formula & symmetry & case & functional & remark & result & expt. \\
\hline
PbCl2-type CaF$_{2}$ & - & - & HSE06 hybrid DFT & - & calculated maximum bandgap in the neighbourhood of the Fermi energy 9.833 eV; calculated gap between the highest occupied and lowest unoccupied levels 9.833 eV & CaF2 (Fm-3m): band gap = 11.8 eV \\
AuPtRhTi (100) surface & I$\bar{4}$m2 & film thickness 5.9 Å & DFT (PBEsol) & - & WF 4.73 eV & - \\
Pt3AgCu8 & Pmmm & Au substituting for Cu (site 4 of 5), 1 in 32 & optPBE-vdW & doubtful: it includes the strain energy of another functional's geometry & energy of substitution 0.32 eV & - \\
PbO & P6$_{3}$mc & - & HSE06 hybrid DFT & - & calculated band gap 2.38 eV & PbO (phase not stated): band gap = 2.8 eV \\
HgBaKSb & F$\bar{4}$3m & - & r2SCAN meta-GGA & - & formation energy from the elements -0.82 eV per atom & - \\
ZnSrO$_{2}$ & Pnma & - & MACE-MPA-0 (machine-learned potential) & - & formation energy from the elements -2.22 eV per atom & - \\
ZnMg$_{2}$N$_{2}$ (110) surface & I4/mmm & film thickness 8.8 Å & DFT-LDA & doubtful: the cell isn't fully relaxed & VBM depth below vacuum 4.47 eV & - \\
Nb$_{3}$TiB$_{4}$ & Pmm2 & substitutional gallium on the boron site (site 4 of 4), 1 of 16 replaced & PET-OMat-S (machine-learned potential) & - & energy of substitution 2.26 eV & - \\
Cr$_{4}$V$_{3}$ (11$\bar{2}$0) surface & R3m & film thickness 10.1 Å & r2SCAN+rVV10 & - & average DOS within approximately ±0.2 eV of the Fermi level 0.884 states/eV per atom & - \\
2H-WS$_{2}$ & P6$_{3}$/mmc & - & r2SCAN+D3(BJ) & - & length of lattice vector a 3.169 Å; lattice constant c 12.40 Å; ρ 7.640 g cm⁻³; mean nearest-neighbor separation 2.405 Å; average interlayer distance d 6.198 Å & a = 3.153, c = 12.323 Å (2H), density = 7.5 g/cm³ (C7) \\
AuK$_{5}$P$_{2}$ & R$\bar{3}$m & - & DFT (PBEsol) & - & formation energy from the elements -0.36 eV per atom & - \\
ordered LaNiGe$_{0.5}$Si$_{0.5}$ (11$\bar{2}$0) surface & P$\bar{6}$m2 & film thickness 6.1 Å & HSE06 hybrid DFT & doubtful: it includes the strain energy of another functional's geometry & surface energy σ 1.35 J m⁻² & - \\
Y$_{8}$CN$_{3}$ & R$\bar{3}$m & neutral carbon vacancy, 48-atom supercell, elemental reference states & TM & doubtful: it includes the strain energy of another functional's geometry & formation energy 2.05 eV & - \\
SnSi2Ge3 & P63mc & neutral Ge vacancy (next to 4 Si), 36-atom cell, from the pure elements & TPSS & doubtful: it includes the strain energy of another functional's geometry & formation energy 2.11 eV & - \\
WPt6Cu & P4/mmm & Ni substituting for Cu, 1 in 4 & r2SCAN+rVV10 & - & energy of substitution 0.26 eV & - \\
ordered HgSe$_{0.5}$Te$_{0.5}$ (100) surface & Pmn2$_{1}$ & film thickness 6.7 Å & HSE12 & doubtful: it includes the strain energy of another functional's geometry & surface energy σ 0.16 J m⁻² & - \\
Ti5NbAl2C4 & P3m1 & neutral Al-on-Ti antisite (site 3 of 5), 48-atom cell & r2SCAN+D3(BJ) & - & average DOS within approximately ±0.4 eV of the Fermi level 0.289 states/eV per atom & - \\
ZnAgSr$_{2}$ (010) surface & Amm2 & film thickness 6.8 Å & DFT (PBEsol) & - & surface energy σ 0.62 J m⁻² & - \\
Sn$_{2}$Ni$_{3}$Au$_{2}$ (10$\bar{1}$1) surface & R$\bar{3}$m & film thickness 11.0 Å & DFT (PBEsol) & - & surface energy σ 1.36 J m⁻² & - \\
Y2Pd5Ag & I4/mmm & Cu substituting for Ag, 1 in 4 & r2SCAN meta-GGA & - & energy of substitution 0.14 eV & - \\
CrPS$_{3}$Te & - & substitutional manganese on the chromium site in a sheet, 1 of 6 replaced & DFT-LDA & - & WF 5.28 eV & - \\
InSbSe & Pm & freestanding sheet, 4 layers thick & r2SCAN+D3(BJ) & - & calculated minimum direct band gap 0.430 eV & - \\
TlLi$_{2}$I$_{3}$ & P$\bar{4}$m2 & - & WC & - & C44 3.93 GPa; ν$_{VRH}$ 0.363; longitudinal sound speed in the polycrystalline material 2.229 km s⁻¹; polycrystalline transverse sound velocity 1.034 km s⁻¹; Debye temperature from elastic constants 107.2 K & - \\
Ir$_{2}$HfMg & P4/mmm & - & PET-MAD-S 1.6 (machine-learned potential) & without LO-TO splitting & maximum zone-center phonon frequency (no LO-TO splitting) 338 1/cm & - \\
ordered InTe$_{0.5}$Se$_{0.5}$ & P$\bar{3}$m1 & - & HSE12s & - & calculated band gap 0.95 eV & - \\
hexagonal Mg$_{3}$BN$_{3}$ & - & substitutional molybdenum on the magnesium site (4-fold site), 1 of 24 replaced & DFT-LDA & - & total magnetic moment per cell 2 Bohr magnetons; largest atomic spin magnetic moment 1.350 Bohr magnetons & - \\
Te2SeO7 & Pmn21 & sheet, 2 layers & rVV10 & - & cleaving energy 0.80 J m⁻² & - \\
ZnCd$_{2}$SeTe$_{2}$ (010) surface & Cm & film thickness 6.6 Å & r2SCAN meta-GGA & - & conduction band minimum below the vacuum level 3.65 eV & - \\
Ni$_{6}$YGe$_{6}$ & P$\bar{3}$1m & neutral nickel vacancy, 39-atom host supercell & DFT (PBEsol) & - & average DOS within approximately ±0.4 eV of the Fermi level 0.539 states/eV per atom & - \\
Y$_{5}$La$_{3}$S$_{8}$ & R$\bar{3}$m & neutral hydrogen interstitial, 32-atom supercell, elemental reference states & HSE06 hybrid DFT & doubtful: it includes the strain energy of another functional's geometry & formation energy -0.08 eV & - \\
SrScIn & P4/nmm & (100) surface, 9.8 Å film & PET-OMAD-S (machine-learned potential) & - & surface energy σ 0.79 J m⁻² & - \\
NbTiO$_{4}$ & - & (110)-oriented film, film thickness ca. 7 Å, Miller indices {100} referred to the underlying tetragonal lattice & DFT-LDA & - & WF 4.85 eV & - \\